r2SCAN with HSE06's edges gives MgZrO3 [R-3] (partner: Ru(0001), face: (0 1 5)) a Schottky barrier for electrons against Ru(0001) by r2SCAN with HSE06's edges of 2.56 eV and a Schottky barrier for holes against Ru(0001) by r2SCAN with HSE06's edges of 3.67 eV.